Calculated properties

B6CaNi12 (R-3m, rhombohedral), r2SCAN structure; PBEsol + Boltzmann transport with a constant relaxation time (remark: the same calculation in r2SCAN missed its lab check on Hall coefficients for a constant mean free path); ordinary RH (B ∥ a, B → 0, 295 K): -0.648 ×10⁻¹⁰ m³/C; weak-field ordinary Hall constant at 295 K for a c-axis field (positive if hole-like): 0.418 ×10⁻¹⁰ m³/C; low-field ordinary Hall constant at 295 K, averaged over field directions (positive if hole-like): -0.293 ×10⁻¹⁰ m³/C